{"compound": "hydroxylated SiO2(101) in the α-cristobalite phase with 4.9 single (Q³) silanol sites per nm²", "system": "reaction O-H* + HfCl4 → O-HfCl3* + HCl, 1.63 nm² supercell", "method": "optB88-vdW//r2SCAN+rVV10", "remark": "r2SCAN+rVV10 missed its lab check on barriers; a higher saddle may lie on the way", "activation barrier (from the adsorbed state) [eV]": 0.33, "transition-state energy (relative to the separated reactants) [eV]": -0.80}
{"compound": "otherwise clean Si(001)-(2×1) surface", "system": "reaction PH* → P* + H* (decomposition of an adsorbed fragment; the group's H moves to a surface Si atom that is bonded to its site) bridging neighbouring atoms of two dimers in one row (Si and Si), 2.36 nm² surface cell", "method": "RPBE//r2SCAN+rVV10", "remark": "r2SCAN+rVV10 missed its lab check on barriers; a state with two lone dangling bonds may have a lower, spin-polarized form; other bonds change too; the path was followed in a higher electronic state; the surface rearranged as it relaxed", "activation barrier (from the start of the path) [eV]": 0.90, "reverse barrier [eV]": 0.89}